First-principles data

## reaction SiN(C(CH3)(NCH3))(CH3)* → Me-amd* + Si* on Ru/Si-terminated CsCl-type RuSi(110), Me-amd: N,N'-dimethylacetamidinate
harmonic transition-state theory on RPBE//rev-vdW-DF2 results
remark: the barrier may be far too high, as the path may not begin at the reactant's lowest pose
log10 of the forward rate constant in s⁻¹ (200 °C): 6.2
log10 of the forward rate constant in s⁻¹ (300 °C): 7.3
log10 of the forward rate constant in s⁻¹ (400 °C): 8.1
log10 of the backward rate constant in s⁻¹ (300 °C, per site at unit coverages): 10.0

## gas-phase dissociative ionization e⁻ + HfEt(NMe2) → HfEt⁺ (rearranged) + NMe2 + 2 e⁻
ωB97M-V//ωB97X-D3(BJ) results
remark: not checked against measurements; the spin-orbit correction may lower a closed shell slightly too much; spin-contaminated
thermochemical threshold energy at 0 K: 10.20 eV

## gaseous CH3N(CH3)CHCHN(CH3)CH3
PBE0-D3(BJ) results
dipole moment: 0.72 D
HOMO energy: -4.76 eV
theoretical HOMO-LUMO gap: 4.58 eV
zero-point energy: 523.8 kJ/mol
standard entropy at 298 K: 397 J/(mol K)

## Ga-doped Ag Σ5 (310)[001] symmetric tilt grain boundary (fcc), one solute atom per 1.07 nm²
RPBE results
remark: only its sign in r2SCAN was checked against measurements
Rice-Wang change in the work of separation per solute atom (negative if embrittling) (solute at its most stable site on either fracture surface): 0.10 eV